Calculated properties

Within HSE06 (partly with r2SCAN force constants) + T-matrix and Boltzmann transport, the point defect Si<sub>Al</sub> in α-aluminum oxide (No. 167) (charge state +1, free-carrier scattering neglected, directionally averaged) (remark: the same calculation in r2SCAN missed its lab check on dopants that give free carriers; the defect's scattering is probably a little low) is found to have a phonon thermal conductivity at 300 K and a defect density of 1 × 10¹⁷ cm⁻³ of 37.3 W m-1 K-1, a 300 K lattice thermal conductivity at a defect density of 1E18 cm-3 of 37.3 W m-1 K-1, a k<sub>L</sub> (300 K, defect conc. 1e19 cm⁻³) of 37.2 W m-1 K-1, a lattice thermal conductivity (LTC) with 1 × 10^20 defects/cm^3 at T = 300 K of 36.0 W m-1 K-1 and a lattice part of the thermal conductivity at 300 K with 1 × 10²¹ defects per cm³ of 29.8 W m-1 K-1. Within PBEsol (partly with r2SCAN force constants) + T-matrix and Boltzmann transport, Se on C's site in 4H-SiC (P63mc) (4H polytype, hexagonal (h) C site, neutral, averaged over directions) (remark: the same calculation in r2SCAN missed its lab check; from a small supercell, whose images affect the defect strongly) is found to have a phonon thermal conductivity at 300 K and a defect density of 1 × 10¹⁷ cm⁻³ of 421 W m-1 K-1, a 300 K lattice thermal conductivity at a defect density of 1E18 cm-3 of 393 W m-1 K-1, a k<sub>L</sub> (300 K, defect conc. 1e19 cm⁻³) of 296 W m-1 K-1 and a lattice thermal conductivity (LTC) with 1 × 10^20 defects/cm^3 at T = 300 K of 154 W m-1 K-1. Au on In's site in ZnInGaO4 (R3m) (ordered model, charge +2, no free-carrier scattering, 1e20 defects/cm³, averaged over directions) was studied in HSE06 (partly with r2SCAN force constants) + T-matrix and Boltzmann transport (remark: the same calculation in r2SCAN missed its lab check on dopants that give free carriers; the defect's scattering is probably a little low; the change in the bonds probably reaches beyond the atoms calculated; the real, disordered material conducts heat much less well), where its κ<sub>L</sub> (300 K, boundary MFP 20 nm) equals 5.12 W m-1 K-1, its κ<sub>L</sub> (300 K, boundary MFP 100 nm) equals 8.74 W m-1 K-1 and its κ<sub>L</sub> (300 K, boundary MFP 1000 nm) equals 14.7 W m-1 K-1. Within PBEsol (partly with r2SCAN force constants) + T-matrix and Boltzmann transport, the point defect Cr<sub>Al</sub> in 2H-aluminum nitride (defects with charge +1 and 2 unpaired electrons, no phonon scattering by free carriers, mean over crystal directions) (remark: the same calculation in r2SCAN missed its lab check on dopants that give free carriers; the defect's scattering is probably a little low; leaves out scattering by the defect's spin or reorientation) is found to have a phonon thermal conductivity at 300 K and a defect density of 1 × 10¹⁷ cm⁻³ of 312 W m-1 K-1, a 300 K lattice thermal conductivity at a defect density of 1E18 cm-3 of 309 W m-1 K-1, a k<sub>L</sub> (300 K, defect conc. 1e19 cm⁻³) of 285 W m-1 K-1, a lattice thermal conductivity (LTC) with 1 × 10^20 defects/cm^3 at T = 300 K of 189 W m-1 K-1 and a lattice part of the thermal conductivity at 300 K with 1 × 10²¹ defects per cm³ of 77.7 W m-1 K-1. As on N's site in wurtzite GaN (P63mc) (neutral, 1e20 defects/cm³, averaged over directions) was studied in PBEsol (partly with r2SCAN force constants) + T-matrix and Boltzmann transport (remark: the same calculation in r2SCAN missed its lab check), where its LTC at 300 K with the defect modelled solely by its mass difference ΔM equals 161 W m-1 K-1 and its lattice thermal conductivity at 300 K with defect scattering from force-constant changes only equals 143 W m-1 K-1. Within PBEsol (partly with r2SCAN force constants) + T-matrix and Boltzmann transport, the point defect N<sub>O</sub> in β-gallium(III) oxide (No. 12) (3-fold O site (2 tetrahedral Ga neighbors), q = 0, 1 unpaired e⁻, defect density 1e20 cm^-3, isotropic average) (remark: the same calculation in r2SCAN missed its lab check; leaves out scattering by the defect's spin or reorientation) is found to have a LTC at 300 K with the defect modelled solely by its mass difference ΔM of 17.0 W m-1 K-1 and a lattice thermal conductivity at 300 K with defect scattering from force-constant changes only of 16.5 W m-1 K-1. Within r2SCAN + T-matrix and Boltzmann transport, the point defect As<sub>i</sub> in diamond cubic silicon (No. 227) (q = +1, no scattering by free electrons or holes) (remark: this method missed its lab check on dopants that give free carriers) is found to have a phonon thermal conductivity at 300 K and a defect density of 1 × 10¹⁷ cm⁻³ of 164 W m-1 K-1, a 300 K lattice thermal conductivity at a defect density of 1E18 cm-3 of 155 W m-1 K-1, a k<sub>L</sub> (300 K, defect conc. 1e19 cm⁻³) of 119 W m-1 K-1 and a lattice thermal conductivity (LTC) with 1 × 10^20 defects/cm^3 at T = 300 K of 57.1 W m-1 K-1. Within PBEsol (partly with r2SCAN force constants) + T-matrix and Boltzmann transport, the point defect As<sub>B</sub> in zinc blende boron nitride (charge state +1, 1 unpaired electron, free-carrier scattering neglected, defect concentration 1 × 10²⁰ cm⁻³) (remark: the same calculation in r2SCAN missed its lab check on dopants that give free carriers; the defect's scattering is probably a little low; leaves out scattering by the defect's spin or reorientation; from a small supercell, whose images affect the defect strongly) is found to have a lattice thermal conductivity at 300 K with defect scattering from force-constant changes only of 465 W m-1 K-1. Be on In's site in zinc-blende InAs (F-43m) (charge -1, no free-carrier scattering, 1e20 defects/cm³) was studied in PBEsol (partly with r2SCAN force constants) + T-matrix and Boltzmann transport (remark: the same calculation in r2SCAN missed its lab check on dopants that give free carriers; the host's gap nearly or wholly closes in this functional), where its LTC at 300 K with the defect modelled solely by its mass difference ΔM equals 16.2 W m-1 K-1. Within HSE06 (partly with r2SCAN force constants) + T-matrix and Boltzmann transport, the point defect Nb<sub>Si</sub> in β-silicon nitride (charge state +1, free-carrier scattering neglected, directionally averaged) (remark: the same calculation in r2SCAN missed its lab check on dopants that give free carriers; the defect's scattering is probably a little low; may not be converged in the phonon mesh; this method makes the pure crystal's conductivity far too high) is found to have a phonon thermal conductivity at 300 K and a defect density of 1 × 10¹⁷ cm⁻³ of 203 W m-1 K-1, a 300 K lattice thermal conductivity at a defect density of 1E18 cm-3 of 196 W m-1 K-1, a k<sub>L</sub> (300 K, defect conc. 1e19 cm⁻³) of 156 W m-1 K-1 and a lattice thermal conductivity (LTC) with 1 × 10^20 defects/cm^3 at T = 300 K of 76.5 W m-1 K-1. The point defect P<sub>Ga</sub> in zinc blende gallium(III) arsenide (No. 216) (neutral point defects, number density 1·10²⁰ cm⁻³) was studied in PBEsol (partly with r2SCAN force constants) + T-matrix and Boltzmann transport (remark: the same calculation in r2SCAN missed its lab check; from a small supercell, whose images affect the defect strongly; the force constants are rough), where its κ<sub>L</sub> (300 K, boundary MFP 20 nm) equals 4.56 W m-1 K-1, its κ<sub>L</sub> (300 K, boundary MFP 100 nm) equals 7.72 W m-1 K-1 and its κ<sub>L</sub> (300 K, boundary MFP 1000 nm) equals 11.0 W m-1 K-1. Within PBEsol (partly with r2SCAN force constants) + T-matrix and Boltzmann transport, the point defect C<sub>Sb</sub> in zinc blende gallium antimonide (1×10²⁰ cm⁻³ of defects in the -1 charge state, neglecting phonon-carrier scattering) (remark: the same calculation in r2SCAN missed its lab check on dopants that give free carriers; the defect's scattering is probably a little low; the host's gap nearly or wholly closes in this functional) is found to have a κ<sub>L</sub> (300 K, boundary MFP 20 nm) of 2.97 W m-1 K-1, a κ<sub>L</sub> (300 K, boundary MFP 100 nm) of 5.79 W m-1 K-1 and a κ<sub>L</sub> (300 K, boundary MFP 1000 nm) of 11.5 W m-1 K-1. Within r2SCAN + T-matrix and Boltzmann transport, the point defect F<sub>O</sub> in rutile germania (charge state +1, free-carrier scattering neglected, directionally averaged) (remark: this method missed its lab check on dopants that give free carriers; the defect's scattering is probably a little low) is found to have a phonon thermal conductivity at 300 K and a defect density of 1 × 10¹⁷ cm⁻³ of 53.5 W m-1 K-1, a 300 K lattice thermal conductivity at a defect density of 1E18 cm-3 of 53.5 W m-1 K-1, a k<sub>L</sub> (300 K, defect conc. 1e19 cm⁻³) of 53.0 W m-1 K-1, a lattice thermal conductivity (LTC) with 1 × 10^20 defects/cm^3 at T = 300 K of 48.7 W m-1 K-1 and a lattice part of the thermal conductivity at 300 K with 1 × 10²¹ defects per cm³ of 32.2 W m-1 K-1. Within r2SCAN + T-matrix and Boltzmann transport, the point defect Fe<sub>Al</sub> in cubic aluminum arsenide (neutral defect with 5 unpaired electrons) (remark: this method missed its lab check; leaves out scattering by the defect's spin or reorientation) is found to have a phonon thermal conductivity at 300 K and a defect density of 1 × 10¹⁷ cm⁻³ of 100 W m-1 K-1, a 300 K lattice thermal conductivity at a defect density of 1E18 cm-3 of 99.2 W m-1 K-1, a k<sub>L</sub> (300 K, defect conc. 1e19 cm⁻³) of 89.6 W m-1 K-1, a lattice thermal conductivity (LTC) with 1 × 10^20 defects/cm^3 at T = 300 K of 54.6 W m-1 K-1 and a lattice part of the thermal conductivity at 300 K with 1 × 10²¹ defects per cm³ of 22.1 W m-1 K-1. Within r2SCAN + T-matrix and Boltzmann transport, Au on In's site in bixbyite In2O3 (Ia-3) (S6-symmetric In site, charge +2, no free-carrier scattering, 1e20 defects/cm³) (remark: this method missed its lab check on dopants that give free carriers; the defect's scattering is probably a little low) is found to have a lattice thermal conductivity at 300 K with defect scattering from force-constant changes only of 12.4 W m-1 K-1. The point defect Te<sub>C</sub> in C (carbon) (No. 227) (1×10²⁰ cm⁻³ of defects in the +2 charge state, neglecting phonon-carrier scattering) was studied in HSE06 (partly with r2SCAN force constants) + T-matrix and Boltzmann transport (remark: the same calculation in r2SCAN missed its lab check on dopants that give free carriers; from a small supercell, whose images affect the defect strongly), where its κ<sub>L</sub> (300 K, boundary MFP 20 nm) equals 63.4 W m-1 K-1, its κ<sub>L</sub> (300 K, boundary MFP 100 nm) equals 169 W m-1 K-1 and its κ<sub>L</sub> (300 K, boundary MFP 1000 nm) equals 305 W m-1 K-1.